DFT results

At the r2SCAN meta-GGA level, an In_Mg center in CMgTi₃ in Pm-3m, No. 221 (1 in every 8 substituted) shows a density of electronic states g(E) within roughly 0.4 eV on either side of the Fermi level of 0.582 states/eV per atom.
According to r²SCAN+D3(BJ), LaBiO2IBr in Imm2 has a ΔE_f of -2.31 eV per atom.
According to MACE-MPA-0 (machine-learned potential), Ca₁₂O₄Si₃Sn in Pm, No. 6 (remark: doubtful) has an average volume per atom of 22.0 Å³/atom.
At the SOGGA level, a neutral Ru_Ti center in GeRuTi in Pnma, No. 62 (24-site supercell, all Δμ = 0 relative to the elemental phases) (remark: doubtful: it includes the strain energy of another functional's geometry) shows a defect formation enthalpy ΔH_f of 1.44 eV.
According to DFT-LDA, Co₃Cu₃Ta₂ in Cm, No. 8 has a computed band gap E_g of 0.00 eV.
According to DFT (PBEsol), a (100) slab of BaGaPt in P4/nmm, No. 129 (6.9 Å thick film) has a WF of 2.90 eV.
At the DFT (PBEsol) level, Mg2Pt9Ga in P4/mmm shows a density of electronic states g(E) within roughly 0.4 eV on either side of the Fermi level of 0.710 states/eV per atom.
According to r2SCAN meta-GGA, a Zr_Ti center (5-fold site) in GeTi₂ in P4/nmm, No. 129 (1 in every 16 substituted) has a density of electronic states g(E) within roughly 0.4 eV on either side of the Fermi level of 0.842 states/eV per atom.